Calculated properties

[r²SCAN] MnRh5Cu2 (space group I4/mmm), +1.6% biaxial strain parallel to (100): electronic density of states near the Fermi level (within about 0.2 eV) = 1.106 states/eV per atom, spin polarization near the Fermi level = 38.81 %, largest local magnetic moment (spin contribution) = 3.757 Bohr magnetons, elastic strain energy = 5.111 meV/atom, average in-plane stress (tensile positive) = 3.798 GPa
[HSE06] Ti6PtIn (space group Pm-3), under 1.5 GPa pressure: average volume per atom = 16.5 Å³ per atom